1. Pt_i in amorphous Ni50Zr50, relaxation started from the biggest holes in the network, averaged over sites: PBEsol on r²SCAN geometries (remark: the same calculation in r2SCAN missed its lab check; a learned potential made the glass; single hops understate the barrier to diffusion) lowest single-hop migration barrier 1.14 eV
2. Hf_i in amorphous Ru70Ta30, relaxation started from the biggest holes in the network, averaged over sites: PBEsol on r²SCAN geometries (remark: the same calculation in r2SCAN missed its lab check; a learned potential made the glass; single hops understate the barrier to diffusion) lowest single-hop migration barrier 2.14 eV
3. Ge_i in amorphous Ta50Si20N30, relaxation started from the biggest holes in the network, averaged over sites: RPBE on r²SCAN geometries (remark: the same calculation in r2SCAN missed its lab check; a learned potential made the glass; the glass settled further at some sites; single hops understate the barrier to diffusion) lowest single-hop migration barrier 1.42 eV, E_sol at the saddle point of the easiest hop, referenced to bulk Ge 2.29 eV
4. Mg_i in amorphous Ni60Nb40, relaxation started from the biggest holes in the network, averaged over sites: PBEsol on r²SCAN geometries (remark: the same calculation in r2SCAN missed its lab check; a learned potential made the glass; other atoms move most in some hops; single hops understate the barrier to diffusion) lowest single-hop migration barrier 1.63 eV
5. Re_i in amorphous Ta75Si25, relaxation started from the biggest holes in the network, averaged over sites: DFT-r2SCAN (remark: this method missed its lab check; a learned potential made the glass; some hops don't start from their lowest state; single hops understate the barrier to diffusion) lowest single-hop migration barrier 1.03 eV, E_sol at the saddle point of the easiest hop, referenced to bulk Re 2.10 eV
6. an extra Li atom in amorphous Ru50Ti50, relaxed from the largest voids, mean over sites: RPBE on r²SCAN geometries (remark: the same calculation in r2SCAN missed its lab check; a learned potential made the glass; some hops don't start from their lowest state; single hops understate the barrier to diffusion) lowest single-hop migration barrier 0.73 eV
7. an extra Y atom in amorphous Mo2C, relaxed from the largest voids, mean over sites: PBEsol on r²SCAN geometries (remark: the same calculation in r2SCAN missed its lab check; a learned potential made the glass; single hops understate the barrier to diffusion) lowest single-hop migration barrier 4.55 eV, E_sol at the saddle point of the easiest hop, referenced to bulk Y 5.40 eV
8. an extra Y atom in amorphous Ni50Zr50, relaxed from the largest voids, mean over sites: PBEsol on r²SCAN geometries (remark: the same calculation in r2SCAN missed its lab check; a learned potential made the glass; single hops understate the barrier to diffusion) lowest single-hop migration barrier 1.39 eV
9. an extra Hf atom in amorphous Ru72B28, relaxed from the largest voids, mean over sites: RPBE on r²SCAN geometries (remark: the same calculation in r2SCAN missed its lab check; a learned potential made the glass; single hops understate the barrier to diffusion) lowest single-hop migration barrier 1.85 eV
10. Ti_i in amorphous Ru50Ti50, relaxation started from the biggest holes in the network, averaged over sites: RPBE on r²SCAN geometries (remark: the same calculation in r2SCAN missed its lab check; a learned potential made the glass; single hops understate the barrier to diffusion) lowest single-hop migration barrier 1.38 eV
11. B_i in amorphous TaB2, relaxation started from the biggest holes in the network, averaged over sites: RPBE on r²SCAN geometries (remark: the same calculation in r2SCAN missed its lab check; a learned potential made the glass; single hops understate the barrier to diffusion) lowest single-hop migration barrier 0.92 eV, E_sol at the saddle point of the easiest hop, referenced to bulk B 1.30 eV
12. an extra Be atom in amorphous Ta40W35Si25, relaxed from the largest voids, mean over sites: DFT-r2SCAN (remark: this method missed its lab check; a learned potential made the glass; the glass settled further at some sites; single hops understate the barrier to diffusion) lowest single-hop migration barrier 1.49 eV, E_sol at the saddle point of the easiest hop, referenced to bulk Be 1.35 eV
13. La_i in amorphous MoN, relaxation started from the biggest holes in the network, averaged over sites: PBEsol on r²SCAN geometries (remark: the same calculation in r2SCAN missed its lab check; a learned potential made the glass; some hops end in hardly any well; single hops understate the barrier to diffusion) lowest single-hop migration barrier 2.60 eV
14. an extra Ga atom in amorphous W4N, relaxed from the largest voids, mean over sites: DFT-r2SCAN (remark: this method missed its lab check; a learned potential made the glass; the glass settled further at some sites; single hops understate the barrier to diffusion) lowest single-hop migration barrier 1.43 eV, E_sol at the saddle point of the easiest hop, referenced to bulk Ga 2.18 eV
15. B_i in amorphous W39Si23N38, relaxation started from the biggest holes in the network, averaged over sites: DFT-r2SCAN (remark: this method missed its lab check; a learned potential made the glass; some hops end in hardly any well; single hops understate the barrier to diffusion) lowest single-hop migration barrier 1.24 eV, E_sol at the saddle point of the easiest hop, referenced to bulk B 1.15 eV
16. Re_i in amorphous W50Si20N30, relaxation started from the biggest holes in the network, averaged over sites: RPBE on r²SCAN geometries (remark: the same calculation in r2SCAN missed its lab check; a learned potential made the glass; a lower path may be missing; single hops understate the barrier to diffusion) lowest single-hop migration barrier 1.55 eV